With collision-limit rate theory on ωB97M-V//ωB97X-D3(BJ), we obtain for the gas-phase ligand-exchange reaction HfF4 + In(CH3)3 → Hf(CH3)F3 + In(CH3)2F (remark: not checked against measurements; no saddle was found, and the real rate may be far lower) a log10 of an upper bound on the reaction probability per collision (100 °C, high-pressure limit) of -12.5, a log10 of an upper bound on the reaction probability per collision (200 °C, high-pressure limit) of -9.7, a log10 of an upper bound on the reaction probability per collision (300 °C, high-pressure limit) of -7.9 and a log10 of an upper bound on the reaction probability per collision (400 °C, high-pressure limit) of -6.6.